compound & case & theory & shortest O-H···O hydrogen bond length, from surface H to acceptor O [Å] & largest change in P–O bond distance upon adsorption [Å] & largest change in O–H bond distance upon adsorption [Å] \\
\hline
BuPO3H2 adsorbed on α-cristobalite SiO2(101) with 4.9 single silanols per nm² & 0.61 intact molecules per nm² & r2SCAN+rVV10 & 1.60 & -0.032 & 0.029 \\